Computed values

MACE-MPA-0 (machine-learned potential) predicts that ZnSnPAs (space group I212121) has a softest optical mode frequency at q = 0 (negative if unstable) of 76.27 cm-1.

PBEsol predicts that the scandium indium oxide ScInO3 (space group R3c, No. 161) has a softest optical mode frequency at q = 0 (negative if unstable) of 140.8 cm-1, an ε_∞ (isotropic average) of 4.800, a mean long-wavelength refractive index of 2.191 and a n_e − n_o of -0.069.

PET-OMat-S (machine-learned potential) predicts that ordered W0.5Mo0.5O3 (space group P4mm, No. 99) (under biaxial strain of -1.6% in the (001) plane) has a softest optical mode frequency at q = 0 (negative if unstable) of -107.3 cm-1.

PBEsol gives ordered Cd0.5Zn0.5F2 (space group Cmmm, No. 65) a softest optical mode frequency at q = 0 (negative if unstable) of 36.77 cm-1, an ε_∞ (isotropic average) of 2.618 and a mean long-wavelength refractive index of 1.618.